formula & system & theory & remark & log10 of the equilibrium fractional coverage by the intact molecule at 250 °C, ignoring reactions \\
\hline
bare W(110) surface & H2O adsorbed on a full inhibitor layer of aniline (bound by aniline → C6H6N* + ½ H2; 2.0 per nm²), lateral cell area 1.48 nm², under 10 Pa of gas & transition-state theory on optB88-vdW//r2SCAN+rVV10 & r2SCAN+rVV10 missed its lab check on layers' densities and losses; includes a rearrangement of the surface & -4.8 \\